{"compound": "the gas-phase dissociative electron attachment e⁻ + GaMe2(iPr-amd) → GaMe(iPr-amd) + CH3⁻", "system": "iPr-amd: N,N'-diisopropylacetamidinato", "method": "B2GP-PLYP-D3(BJ)//ωB97X-D3(BJ)", "remark": "not checked against measurements", "thermochemical threshold energy at 0 K [eV]": 3.35}
{"compound": "reaction Ru(Me-amd)2(CO)2* → Ru(Me-amd)(CO)2* + Me-amd* on Ru(10-15) precovered with 23.6 B per nm²", "system": "1.69 nm² cell, Me-amd: N,N'-dimethylacetamidinate", "method": "optB88-vdW//rev-vdW-DF2", "remark": "this method puts whole depositions too far uphill; the search may have missed a lower arrangement of the layer", "reaction energy (each species adsorbed separately) [eV]": -4.09}
{"compound": "layered hexagonal phase of AlN containing zinc at 12.5% and tin at 12.5% of the cation sites, constrained to stay flat", "system": "zero stress, one Al36Zn6Sn6N48 special quasirandom structure (SQS)", "method": "r²SCAN", "remark": "not checked against measurements", "lattice constant a [Å]": 3.349, "lattice constant c [Å]": 4.362}
{"compound": "gaseous SnF3Cl", "system": "name: chlorotrifluorotin", "method": "binary-encounter-Bethe (BEB) theory on G0W0 levels//ωB97X-D3(BJ)", "remark": "not checked against measurements", "total electron-impact ionization cross section at 200 eV [Å²]": 7.98, "total electron-impact ionization cross section at 500 eV [Å²]": 5.03, "total electron-impact ionization cross section at 1000 eV [Å²]": 3.14}